{"compound": "(Nb, N) co-substituted perovskite SrTiO3 (1 Nb on Ti sites and 1 N on O sites per 8 formula units)", "system": "zero-stress geometry in P1, lowest-energy atomic arrangement found, axes chosen so that a_pc ≤ b_pc ≤ c_pc", "method": "LDA", "remark": "the same calculation in r2SCAN+rVV10 missed its lab check; the cell is polar, so this may be a frozen ferroelectric's response; omits the quantum motion that keeps real SrTiO3 non-polar", "soft-mode frequency along a [cm-1]": 35, "soft-mode frequency along b [cm-1]": 35, "soft-mode frequency along c [cm-1]": 135, "soft-mode share of the ionic permittivity along a": 0.28, "soft-mode share of the ionic permittivity along b": 0.25, "soft-mode share of the ionic permittivity along c": 0.14}